Within r2SCAN, hexagonal titanium vanadium silicide TiV2Si3 (P63/mmc) is found to have a net magnetization of 0.00 Bohr magnetons per atom. orthorhombic lanthanum molybdenum oxide LaMoO3 (Pnma) was studied in r2SCAN+U+rVV10, where its net magnetization equals 0.00 Bohr magnetons per atom. Within PBE, orthorhombic GdRhBi intermetallic (Pnma) is found to have a net magnetization of 0.00 Bohr magnetons per atom. Within PBE, hexagonal dysprosium platinum antimonide DyPt2Sb (P63/mmc) (remark: 4f moments left out) is found to have a net magnetization of 0.00 Bohr magnetons per atom. tetragonal calcium chromium fluoride CaCrF4 (I4/mcm) was studied in r2SCAN+U, where its net magnetization equals 0.67 Bohr magnetons per atom. orthorhombic cesium zinc sulfide Cs2Zn3S4 (C222) was studied in PBE, where its net magnetization equals 0.00 Bohr magnetons per atom. Within PBE, hexagonal potassium lanthanum oxide KLaO2 (P63/mmc) is found to have a net magnetization of 0.00 Bohr magnetons per atom. Within r2SCAN, tetragonal Pt4Cu5Al intermetallic (P4/m) is found to have a net magnetization of 0.00 Bohr magnetons per atom. Within HSE06, BaSr2Ta2O8 (R-3m) is found to have a net magnetization of 0.00 Bohr magnetons per atom. hexagonal vanadium beryllium boride V2BeB3 (P63/mmc) was studied in r2SCAN, where its net magnetization equals 0.00 Bohr magnetons per atom. hexagonal potassium oxide KO (P-62m) was studied in PBE, where its net magnetization equals 0.00 Bohr magnetons per atom. Within r2SCAN, monoclinic lithium manganese mercury oxide Li2Mn2Hg13O3 (P2/m) is found to have a net magnetization of 0.00 Bohr magnetons per atom. Within r2SCAN, hexagonal WSi2 (P6222) is found to have a net magnetization of 0.00 Bohr magnetons per atom. NbFe2P2 (I4/mmm) was studied in PBEsol, where its net magnetization equals 0.00 Bohr magnetons per atom. rhombohedral hafnium tantalum carbide HfTaC2 (R-3m) was studied in PBE, where its net magnetization equals 0.00 Bohr magnetons per atom. rhombohedral SrBeSi2N4 (R3) was studied in r2SCAN, where its net magnetization equals 0.00 Bohr magnetons per atom. Within r2SCAN, tetragonal Ba2CuO2Cl2 (I4/mmm) is found to have a net magnetization of 0.00 Bohr magnetons per atom. Within r2SCAN+rVV10, orthorhombic Li4Ag2Ga intermetallic (Pmma) is found to have a net magnetization of 0.00 Bohr magnetons per atom. Within r2SCAN+U, Sr2CrTcO6 (I4/m) is found to have a net magnetization of 0.10 Bohr magnetons per atom. tetragonal Mg(BH4)2 (P-4n2) was studied in r2SCAN+rVV10, where its net magnetization equals 0.00 Bohr magnetons per atom. rhombohedral Li3Mg5SnBi3 intermetallic (R3m) was studied in HSE06, where its net magnetization equals 0.00 Bohr magnetons per atom. Within r2SCAN, orthorhombic SrPd2AuGa2 intermetallic (Cmmm) is found to have a net magnetization of 0.00 Bohr magnetons per atom. tetragonal lithium magnesium hydride LiMgH4 (P4/mmm) was studied in r2SCAN, where its net magnetization equals 0.00 Bohr magnetons per atom. Within r2SCAN, hexagonal ScPtCu intermetallic (P-62m) is found to have a net magnetization of 0.00 Bohr magnetons per atom. Within r2SCAN+U, orthorhombic nickel cobalt platinum oxide NiCoPt2O6 (Cmmm) is found to have a net magnetization of 0.00 Bohr magnetons per atom. Within r2SCAN+rVV10, monoclinic rubidium thallium lead sulfide RbTlPbS2 (P21/m) is found to have a net magnetization of 0.00 Bohr magnetons per atom. rhombohedral iron molybdenum fluoride FeMoF6 (R-3) was studied in r2SCAN+rVV10, where its net magnetization equals 0.25 Bohr magnetons per atom. Within PBEsol, orthorhombic barium rhodium phosphide BaRh3P3 (Fmmm) is found to have a net magnetization of 0.00 Bohr magnetons per atom. monoclinic calcium manganese iron oxide Ca2MnFe2O8 (C2) was studied in r2SCAN+U, where its net magnetization equals 0.00 Bohr magnetons per atom. monoclinic Sc3Ir10Zn7 intermetallic (C2/m) was studied in r2SCAN, where its net magnetization equals 0.00 Bohr magnetons per atom. cubic titanium gold hydride Ti3AuH3 (Pm-3n) was studied in r2SCAN, where its net magnetization equals 0.00 Bohr magnetons per atom. cubic lithium nickel antimonide LiNiSb (F-43m) was studied in r2SCAN, where its net magnetization equals 0.00 Bohr magnetons per atom.